Task: estimate the DFT-PBEsol result for Y2InGaO6 (P-6m2) (at 8 GPa).
Answer: change in volume -4.341 %

Task: estimate the DFT-PBEsol result for InN (at 1.5 GPa).
Answer: change in volume -1.065 %

Q: What does DFT-PBEsol give for ZnAuAlO4 (R3m) (at 8 GPa)?
A: The change in volume is -3.960 %.

Q: What does DFT-PBE give for Ti2YScO6 (P3m1) (at 4.5 GPa)?
A: The change in volume is -2.961 %.

Q: What does PBE+D3(BJ) give for PbSi4C7 (P-6) (at 1 GPa)?
A: The change in volume is -2.356 %.

Task: estimate the DFT-PBEsol result for InBPSb (R3m) (at 1.5 GPa).
Answer: change in volume -1.860 %

Task: estimate the DFT-PBE result for HfSi3C2Ge2 (P3m1) (at 16 GPa).
Answer: change in volume -9.821 %

Q: What does DFT-r2SCAN give for MgAl2SnO6 (R32) (at 12 GPa)?
A: The change in volume is -5.379 %.

Q: What does DFT (LDA) give for GaP (R-3m) (at 4 GPa)?
A: The change in volume is -4.253 %.

Task: estimate the DFT (LDA) result for Pb5Ge2Si5 (P3m1) (at 4 GPa).
Answer: change in volume -6.453 %

Q: What does DFT-r2SCAN give for HgZnS2 (P3m1) (at 1 GPa)?
A: The change in volume is -1.474 %.

Q: What does DFT-PBE give for LaIrGe3 (I4mm) (at 6 GPa)?
A: The change in volume is -5.046 %.

Q: What does DFT-r2SCAN give for GeSb2Se2Te2 (I-4m2) (at 1 GPa)?
A: The change in volume is -1.909 %.

Q: What does DFT-PBEsol give for Sr2CeWS6 (P4/mmm) (at 8 GPa)?
A: The change in volume is -8.631 %.

Q: What does DFT-PBEsol give for HfSnS4 (P-4m2) (at 6 GPa)?
A: The change in volume is -6.294 %.

Task: estimate the DFT-PBEsol result for GaAlO3 (R3c) (at 5 GPa).
Answer: change in volume -2.071 %